DFT results

Task: estimate the HLE17 result for a (11-20)-oriented surface of As4Ga4HgS (R3m) (8.0 Å film).
Answer: electron affinity χ 4.9 eV

Task: estimate the HSE result for a slab model of the (100) surface of FNbO3Rb2 (about 10 Å thick, with Na for the outermost Rb).
Answer: electron affinity χ 3.3 eV

Q: What does GGA-PBEsol give for a (110)-oriented surface of AcClS (F-43m) (7.4 Å film)?
A: The electron affinity χ is 1.8 eV.

Q: What does DFT-LDA give for a (110)-oriented surface of ordered HgS0.5Se0.5 (I-42d) (6.4 Å film)?
A: The electron affinity χ is 4.8 eV.

Q: What does HSE give for a (010)-oriented surface of copper niobium oxide (CuNbO3) (P-1) (9.0 Å film)?
A: The electron affinity χ is 3.7 eV.

Task: estimate the mBEEF result for a (11-20)-oriented surface of ordered In0.25Ga0.75P0.75Sb0.25 (P3m1) (8.1 Å film).
Answer: electron affinity χ 3.9 eV

Task: estimate the r²SCAN result for the (010) surface of YGe2NbO6 (Amm2) (12.4 Å film).
Answer: electron affinity χ 3.1 eV

Q: What does HSE12s give for a slab model of the (001) surface of cesium gold telluride (CsAuTe) (about 14 Å thick)?
A: The electron affinity χ is 2.2 eV.